1. CsKNa2Te2 in P-3m1, (10-10) surface, 18.5 Å film: HSE ionisation energy 4.49 eV